We ran r2SCAN+rVV10 on NiAsO₄ in I4₁md, #109 and found that its volume is 9.2 Å^3/atom.

When the (11-20) surface of TiHf2NbC4 in R3m (8.0 Å film) is calculated with HSE06 (remark: doubtful: it includes the strain energy of another functional's geometry), the surface energy per unit area is 3.71 J/m2.

When La₆AgAuO₁₂ in C2/m, #12 is calculated with r2SCAN, the median optical transition energy E_med is 7.341 eV and the E_mix (ref. La₃AgO₆ and La₃AuO₆, both P2/m) is -0.107 meV per atom.

We ran HSE06 on the (100) face of CoGe₂ in C2/m, #12 (10.8 Å thick film) and found that its theoretical bandgap energy is 0.00 eV. When bulk CoGe2 (phase not stated) is measured, the band gap is 0 eV (metallic, no gap).

We ran r2SCAN on In-site Cd in PdAu₄In₂ in Cmmm, #65 (on 1 of 8 sublattice sites) and found that its density of states within about 0.4 eV of the Fermi energy is 0.345 states/eV per atom.

We ran MS0 on Pd-site Ni in CsCl-type PdAl (on 1 of 16 sublattice sites) and found that its density of states within about 0.4 eV of the Fermi energy is 0.333 states/eV per atom.

We ran MACE-MPA-0 (machine-learned potential) on a neutral Hf-on-Mo antisite in HfTiMoSi6 in P2 (36-atom cell, from the pure elements) and found that its defect formation energy is 0.16 eV.

When a neutral Pd-site vacancy in Ba₂PdSn₃ in Fmmm, #69 (supercell of 24 atoms) is calculated with vdW-DF2, the density of states within about 0.4 eV of the Fermi energy is 0.588 states/eV per atom.

When Be substituting for Fe (next to 4 Al and 4 Fe) in Fe3Al in Fm-3m (1 in 24) is calculated with r2SCAN (remark: doubtful), the energy of substitution is -0.07 eV.

We ran HSE06 on a neutral Ni-on-Bi antisite defect in Ni₃In₂Bi in P6̄m2, #187 (supercell of 36 atoms) and found that its density of states within about 0.4 eV of the Fermi energy is 0.393 states/eV per atom.

We ran r2SCAN+rVV10 on Al-site Mo in ZnAl₂O₄ spinel in Fd3̄m, #227 (on 1 of 8 sublattice sites) and found that its energy of substitution is 4.92 eV.

When a (10-10) film of KCoCl3 (about 12 Å thick (on the ordered crystal's own axes), with Na for the outermost K) is calculated with SOGGA, the density of states within about 0.2 eV of the Fermi energy is 0.802 states/eV per atom, the spin polarization around the Fermi energy is -95.40 % and the largest single-site spin moment (m_max) is 2.429 μB.

When Pd₇SnGe₂ in I4/mmm, #139 is calculated with r2SCAN+SOC, the density of states within about 0.2 eV of the Fermi energy is 0.350 states/eV per atom.

When MgHf₃N in Cmcm, #63 is calculated with r2SCAN, the length of lattice vector a is 3.266 Å, the b lattice parameter is 11.83 Å, the unit-cell edge length c is 9.186 Å, the ρ is 10.74 g/cm^3, the mean nearest-neighbour distance is 2.378 Å and the minimum nearest-neighbour distance is 2.206 Å.

We ran r2SCAN on Y2Sc2Ge2N in I4/mmm and found that its density of states within about 0.2 eV of the Fermi energy is 0.791 states/eV per atom.

When Sc₄Li₃AgSe₈ in I4̄, #82 is calculated with PBEsol, the volume is 20.6 Å^3/atom.

When a neutral Ba-site vacancy in Ba₂TlNbO₆ in R3̄, #148 (40 atoms per supercell, pure elements as reference) is calculated with MS0 (remark: doubtful: it includes the strain energy of another functional's geometry), the defect formation energy is 9.33 eV.

When a neutral Sr interstitial in Sr₂LuWO₆ in C2/m, #12 (30 atoms per supercell, pure elements as reference) is calculated with r2SCAN (remark: doubtful: two programs disagree under PBEsol), the defect formation energy is 5.39 eV.

When Ni₂PtAgCu₄ in Pmm2, #25 is calculated with optPBE-vdW, the volume is 13.1 Å^3/atom.

When Ru substituting for Rh (next to 8 Rh and 4 V) in VRh6Ga in P4/mmm (1 in 24) is calculated with HSE06 (remark: doubtful: it includes the strain energy of another functional's geometry), the energy of substitution is 0.62 eV.

We ran PBEsol on PdNi₄ in I4/m, #87 and found that its magnetic moment is 0.58 μB/atom.

We ran r2SCAN+rVV10 on Zn-site Sn in InGaZnO₄ in R3m, #160 (on 1 of 4 sublattice sites) and found that its theoretical largest E_g near the Fermi energy is 1.246 eV and its theoretical occupied-unoccupied gap is 0.435 eV. As measured, undoped InGaZnO4 (phase not stated) has a band gap of 3.4 eV.

When Tl₂Cu₂ZrS₄ in C2/m, #12 is calculated with PET-MAD-S 1.6 (machine-learned potential), the volume is 21.3 Å^3/atom.

We ran WC on Ru substituting for Y in fergusonite YNbO4 in C2/c (1 in 4) and found that its total spin magnetic moment of the cell is 5 μB and its largest single-site spin moment (m_max) is 3.166 μB.